| Formula | Symmetry | System | Functional | Remark | Result | observed |
|---|---|---|---|---|---|---|
| YTaO4 | P-4m2, No. 115 | - | PBEsol | without LO-TO splitting | ω_max(Γ) 664 cm-1 | YTaO4 (M fergusonite (monoclinic)): highest zone-centre phonon = 825 cm⁻¹ (Raman-active modes only, Raman spectroscopy) |
| IrNi3Si2 | P-6m2, No. 187 | - | PBEsol | - | average volume per atom 11.6 Å³ per atom | - |
| ordered LiMg0.5Cd0.5Bi | P-4m2, No. 115 | - | PBEsol | - | elastic stiffness coefficient c44 23.30 GPa; Poisson's ratio (Voigt–Reuss–Hill average) 0.264; polycrystalline P-wave velocity 3.188 km/s; polycrystalline shear wave velocity 1.806 km/s; θD from elastic constants 201.9 K | - |
| LiFeBr2I2 | C2, No. 5 | under biaxial strain of -1.5% in the (001) plane | PBEsol | doubtful | directionally averaged hole effective mass (harmonic mean) 1.344 m0 | - |
| Rb2PdPtO4 | Amm2, No. 38 | under biaxial strain of -2.4% in the (100) plane | LDA | - | electronic density of states near the Fermi level (within about 0.2 eV) 0.684 states/eV per atom; strain energy Es 5.880 meV atom⁻¹; ⟨σ∥⟩ (tension positive) -2.030 GPa | - |
| InPd6Te | P4/mmm, No. 123 | under uniaxial strain of +2% in the [110] direction, other dimensions fixed | r²SCAN | - | mean nearest-neighbour (NN) spacing 2.841 Å; smallest first-neighbour distance of palladium 2.841 Å; longest Pd bond length in the first coordination shell 2.898 Å | - |
| CaAu2GeS2Se2 | C2 | -2.4% biaxial strain in the (100) plane | rev-vdW-DF2 | - | calculated energy gap 1.06 eV | - |
| S2As2O9 | P21/c | at 1.5 GPa | rVV10 | - | directionally averaged hole effective mass (harmonic mean) 2.158 m0 | - |
| Ag7Ge | Fm-3m, No. 225 | - | OFR2 | - | calculated energy gap 0.00 eV | - |
| Zr5Sb4 | P63/mcm, No. 193 | under biaxial strain of -2% in the (11-20) plane | r²SCAN | - | lattice parameter along the a axis 8.726 Å; c 5.839 Å; crystal density 7.986 g cm⁻³; mean nearest-neighbour (NN) spacing 2.892 Å; smallest first-neighbour distance of zirconium 2.849 Å; longest Zr bond length in the first coordination shell 3.128 Å | - |
| Ta3V7FeAl | P3m1, No. 156 | - | PBEsol | - | average volume per atom 14.1 Å³ per atom | - |
| SrCuSe2 | Cmcm, No. 63 | - | PBEsol | - | average volume per atom 25.4 Å³ per atom | - |
| ordered Al0.5In0.5SiS3 | P312, No. 149 | - | PBEsol+D3 | - | bulk modulus 44 GPa | - |
| Mo3RuIrPt | Amm2, No. 38 | P = 4 GPa | r²SCAN | - | lattice parameter along the a axis 8.912 Å; cell parameter along the b axis 2.748 Å; c 14.39 Å; crystal density 14.63 g cm⁻³; mean nearest-neighbour (NN) spacing 2.716 Å; smallest first-neighbour distance of platinum 2.739 Å | - |
| FeIr8 | I4/mmm, No. 139 | under biaxial strain of +2% in the (001) plane | r²SCAN | - | net magnetic moment μ 0.22 μB/atom | - |
| MgSiO3 post-perovskite | Cmcm | +2.4% uniaxial strain along [100], other dimensions held | PBEsol | doubtful | directionally averaged hole effective mass (harmonic mean) 1.556 m0 | - |